Calculated properties

Calculations on Cl2Cs4FH (P2/m) with r²SCAN+rVV10 yield an average partial charge on cesium by Bader partitioning of 0.84 e, an average partial charge on hydrogen by Bader partitioning of -0.76 e, an average partial charge on chlorine by Bader partitioning of -0.85 e and an average partial charge on fluorine by Bader partitioning of -0.89 e.

Calculations on NaLaBr4 (P2/c) with r²SCAN+rVV10 yield an average partial charge on sodium by Bader partitioning of 0.88 e, an average partial charge on lanthanum by Bader partitioning of 2.04 e and an average partial charge on bromine by Bader partitioning of -0.73 e.

Calculations on Pt2Si2U (C2/m) with r²SCAN yield an average partial charge on uranium by Bader partitioning of 1.66 e, an average partial charge on platinum by Bader partitioning of -1.24 e and an average partial charge on silicon by Bader partitioning of 0.41 e.

Calculations on Ga6Pr (P4/nbm) with r²SCAN yield an average partial charge on praseodymium by Bader partitioning of 1.38 e and an average partial charge on gallium by Bader partitioning of -0.23 e.

With r²SCAN, we obtain for TlH2AsO4 (I-42d) an average partial charge on thallium by Bader partitioning of 0.86 e, an average partial charge on hydrogen by Bader partitioning of 0.66 e, an average partial charge on arsenic by Bader partitioning of 2.82 e and an average partial charge on oxygen by Bader partitioning of -1.25 e.

With r²SCAN+U+rVV10, we obtain for F6H2Mn (C2/c) an average partial charge on manganese by Bader partitioning of 2.23 e, an average partial charge on hydrogen by Bader partitioning of 0.76 e and an average partial charge on fluorine by Bader partitioning of -0.63 e.

Calculations on AgBr6NaSb (P312) with r²SCAN+rVV10 yield an average partial charge on sodium by Bader partitioning of 0.88 e, an average partial charge on silver by Bader partitioning of 0.55 e, an average partial charge on antimony by Bader partitioning of 1.59 e and an average partial charge on bromine by Bader partitioning of -0.50 e.

With r²SCAN, we obtain for C2GeTi4 (Cmcm) an average partial charge on titanium by Bader partitioning of 1.43 e, an average partial charge on germanium by Bader partitioning of -1.61 e and an average partial charge on carbon by Bader partitioning of -2.05 e.

With r²SCAN, we obtain for SrMgIn2 (Pnma) an average partial charge on strontium by Bader partitioning of 1.30 e, an average partial charge on magnesium by Bader partitioning of 1.25 e and an average partial charge on indium by Bader partitioning of -1.27 e.

Calculations on BaNiIrO6 (P312) with r²SCAN+U yield an average partial charge on barium by Bader partitioning of 1.71 e, an average partial charge on nickel by Bader partitioning of 1.57 e, an average partial charge on iridium by Bader partitioning of 2.26 e and an average partial charge on oxygen by Bader partitioning of -0.92 e.

With r²SCAN, we obtain for RaMg3Pb2 (C2/m) an average partial charge on radium by Bader partitioning of 1.29 e, an average partial charge on magnesium by Bader partitioning of 1.26 e and an average partial charge on lead by Bader partitioning of -2.54 e.

Calculations on GeTeZr2 (R3m) with r²SCAN yield an average partial charge on zirconium by Bader partitioning of 1.49 e, an average partial charge on germanium by Bader partitioning of -1.78 e and an average partial charge on tellurium by Bader partitioning of -1.21 e.

With r²SCAN+U, we obtain for Cs3F9NpRb2 (P-3m1) an average partial charge on cesium by Bader partitioning of 0.91 e, an average partial charge on rubidium by Bader partitioning of 0.89 e, an average partial charge on neptunium by Bader partitioning of 2.76 e and an average partial charge on fluorine by Bader partitioning of -0.81 e.

Calculations on Ti3ZnN (Pm-3m) with r²SCAN yield an average partial charge on titanium by Bader partitioning of 1.22 e, an average partial charge on zinc by Bader partitioning of -1.56 e and an average partial charge on nitrogen by Bader partitioning of -2.10 e.

With r²SCAN+rVV10, we obtain for NpTe (Pm-3m) an average partial charge on neptunium by Bader partitioning of 1.17 e and an average partial charge on tellurium by Bader partitioning of -1.17 e.

With r²SCAN, we obtain for FLaS2Sr (P4/nmm) an average partial charge on strontium by Bader partitioning of 1.66 e, an average partial charge on lanthanum by Bader partitioning of 1.89 e, an average partial charge on sulfur by Bader partitioning of -1.34 e and an average partial charge on fluorine by Bader partitioning of -0.86 e.